First-principles data

crystal; symmetry; system; theory; remark; result
BaGe₂O₅ (barium digermanate); C2/c; -; optB88-vdW; -; average electron effective mass 0.33 m0
Sn₂GeSi; R3m; ε_biax = +1.5% in the (0001) plane; PBEsol; -; volume per atom 28.3 Å3/atom
Ag₂LaCu; F4̄3m; -; PBEsol; doubtful: the cell is unstable against strain in DFT; "elastic tensor component C11 84.24 GPa; elastic tensor component C12 75.46 GPa; elastic tensor component C44 -31.94 GPa"
LaY3Ni4; Cm; -; LAK; -; calculated band-gap energy 0.00 eV
InGa₅P₆; Pmm2; -; PET-OMat-S (machine-learned potential); -; "lowest q = 0 optical phonon frequency ν_opt (minus sign if imaginary) 58.79 cm-1; mean κ_lat (T = 300 K) 38.98 W/m·K; average κ_L at room temperature (isotopically pure) 40.72 W/m·K"
SrMgScPt₂; I4̄m2; constrained to the SrMgTiPt₂ lattice; PET-OMat-S (machine-learned potential); without LO-TO splitting; highest-frequency Γ mode without LO–TO splitting 315 cm-1
Y₂Ir₆B; Fm3̄m; -; PBEsol; -; "ν_H 0.280; v_L (polycrystal) 5.024 km s⁻¹; aggregate shear-wave velocity V_S 2.776 km s⁻¹; Θ_D (elastic) 373.0 K"
FrLuS₂; P6₃/mmc; -; PET-MAD-S 1.6 (machine-learned potential); -; lowest q = 0 optical phonon frequency ν_opt (minus sign if imaginary) 28.15 cm-1